Calculated properties

Compound	Space group	Case	Functional	Remark	Result
reaction Ti(CH3CH(CH3)O)4* → Ti(CH3CH(CH3)O)3* + CH3CH(CH3)O* on Si-terminated C54-TiSi2(111) precovered with 7.7 CH3 per nm²	-	simulation cell of 1.82 nm² in the surface plane	harmonic transition-state theory on r2SCAN+rVV10//rev-vdW-DF2	the same calculation in rev-vdW-DF2 missed its lab check on clean surfaces' barriers; the surface itself rearranges; the layer rearranges into a higher form than its reference, and a lower one may exist; a lower path, on which other bonds change too, may exist; may be too fast, as any rise to the separated fragments isn't counted	log10 of the reactive sticking coefficient at 300 °C, neglecting site blocking by the layer -27.8
α-gallium mononitride	-	defect pair of Fe replacing Ga and a Ga vacancy defect, spin magnetic moments of 2 and 3 μB in charge states 0 and -1, respectively	HSE06	the spin is unsure; may be a broken-symmetry spin state; such energies were too low in their lab check	vertical emission energy for radiative capture of an electron by the defect in charge state 0 1.31 eV; vertical optical transition energy for electron ionization at q = -1 2.26 eV; photon energy of vertical emission on hole capture at charge -1, if radiative 0.95 eV; vertical optical transition energy for hole ionization at q = 0 1.90 eV
extra O atom at an interstitial site near the amorphous HfO₂/amorphous InGaZn₄O₇ interface	-	1.6 Å from interface 2 on the amorphous HfO₂ side, 1 O neighbours at q = +2, 1 Hf, 1 In and 2 Zn neighbours at q = -2	HSE06	one site in one model; its depth differs with its charge	net spin moment, q = +1 1 μ_B; shortest bond distance from the O atom, to a neighboring O, charge state +1 1.307 Å; IAO charge on the oxygen atom (q = +1) -0.18 e; Hirshfeld spin population of the most spin-polarized atom, O, charge state +1 0.55 μ_B
cuprite red copper oxide	-	interstitial Pd, most stable configuration on the diffusion path	PBEsol	a rival form or path lies close; not checked against measurements	relaxation volume in charge state 0 4.4 Å^3
cubic nickel disilicide	No. 225	Zn replacing Ni, element-rich limits at μi = μi(pure element) or where a vacancy formation energy reaches zero, other compounds neglected	PBEsol on r2SCAN geometries	not checked against measurements	heat of solution of bulk zinc at the Ni-rich limit 3.15 eV; heat of solution of bulk zinc at the Si-rich limit 1.79 eV
beta-gallium sesquioxide	-	Si replacing O, Wyckoff position 4i, 3-fold coordinated by Ga, average bond length 1.87 Å	r2SCAN with HSE06 band edges	an unsure finite-size correction; the host's gap may be too narrow; the carriers probably lie mostly on the host's atoms	(6+/4+) CTL above the VBM 2.10 eV; (6+/4+) CTL below the CBM 2.10 eV
(-111) surface of monoclinic HfO₂, originally clean, then Cl-substituted (O replaced by 2 Cl, 0.8 per nm²)	-	recoil ejection of Hf from the surface, 0 K, 1.31 nm² cell, Hf kicked outward along the normal, 5 Hf-O and 2 Hf-Cl bonds to the surface, 1.77 Å below the topmost atom	r2SCAN+rVV10 on r2SCAN geometries	not checked against measurements	frozen-geometry removal energy E_rem of neutral Hf 24.98 eV
adsorbate-free W (110) facet	-	surface W atom (bonded to 10 W, and to Cl of the adsorbate; level with the adsorbate-free surface's top heavy atom; one of 4 alike) beside intact adsorbed Si2Cl6, adsorbed at a surface density of 0.88 × 10¹⁴ per cm²	r2SCAN ΔSCF on r2SCAN+rVV10 geometries	its lab check passed, but had no case like this; at best metastable, as a reacted form is lower	BE(W 4f7/2) relative to the Fermi edge with single-line experimental calibration 31.20 eV; XPS chemical shift of W 4f7/2 from the substrate component -0.19 eV; W 4f7/2 core-level shift excluding final-state screening, relative to the same line of the substrate -0.01 eV; final-state relaxation term in BE(W 4f7/2) − BE(substrate W 4f7/2) -0.18 eV
Langmuir–Hinshelwood step cyclo[CCCHCH(O)CHCH](a) + O(a) → cyclo[CCCHCCH(O)CH](a) + OH(a) over Ir(100)	-	-	harmonic transition-state theory on RPBE//rev-vdW-DF2	-	200 °C forward rate constant per site at unit coverages, log10(k/s⁻¹) -3.4; 300 °C forward rate constant per site at unit coverages, log10(k/s⁻¹) -0.6; 400 °C forward rate constant per site at unit coverages, log10(k/s⁻¹) 1.5; log10 kb (s⁻¹ per site, unit coverages) at 300 °C 7.5
alpha-quartz SiO2	P3221	Re on Si's site, charge 0, spin 1/2, about C2 symmetry, nucleus: Si with 4 O at 1.60 to 1.63 Å, 3.13 Å from the atom with the most spin, mean of 2 alike	r2SCAN on HSE06 geometries	-	atomic spin population (Voronoi partitioning) 0.005 electrons
cubic yttrium sesquioxide	-	Sn replacing Y, charge 0, spin 1/2, on the Y site with 6 O at a mean 2.28 Å, about S6 symmetry, nucleus: Y with 6 O at 2.25 to 2.33 Å, 4.0 Å from the atom with the most spin, mean of 6 alike	HSE06	this charge is never the stable one	atomic spin population (Voronoi partitioning) 0.004 electrons; Ns↑ − Ns↓ in the atom's PAW sphere 0.001 electrons; site-projected net spin of p character (PAW sphere) 0.001 electrons; Nd↑ − Nd↓ in the atom's PAW sphere 0.002 electrons
a-InGaZnO (In:Ga:Zn = 1:4:1)	-	O atom (bonded to 1 In and 2 Ga at 1.85 to 2.13 Å), defect-free, melt-quenched sample 3	HSE06 on r2SCAN geometries	such values missed their lab check; a learned potential made the glass	¹⁷O quadrupole coupling C_Q (eQV_zz/h) 5.13 MHz
gas-phase dissociation AlMe2(dmae) → AlMe(dmae) + CH3	-	dmae: 2-dimethylaminoethoxo	CCSD(T)//ωB97X-D3(BJ)	not checked against measurements	bond dissociation energy D_0 3.69 eV
α-Ga₂O₃:W (R-3c) with W_Ga on 3.12% of Ga sites, 1.3×10²¹ cm⁻³	-	q = 0 dopants in a periodic supercell, undoped-host r2SCAN lattice parameters, 3 site symmetry, scalar-relativistic	TASK on r2SCAN geometries	not checked against measurements	scattering potential of the dopant for conduction electrons (product of cell volume and r.m.s. matrix element, wave vector change 0.70 Å⁻¹, 1.31 eV from the band edge) 44 eV Å³
Rh atom inserted into amorphous TiO₂	-	q = +1, EF = Eg/2 above the VBM, average of the lowest-energy sites of all cells	r²SCAN	not checked against measurements; a learned potential made the glass	solution energy relative to bulk Rh 0.47 eV; solution energy relative to a free Rh atom -4.93 eV
Si (Fd-3m) doped with 1.56 at.% substitutional S (7.7×10²⁰ cm⁻³)	-	regularly spaced neutral dopants, constrained to the pristine r2SCAN cell, no SO coupling	TASK on r2SCAN geometries	not checked against measurements; its carriers are neither clearly free nor bound	ΔEV on doping (host-core aligned) -0.105 eV; band-unfolding weight of the VBM state 96 %; S character of the VBM 1.7 %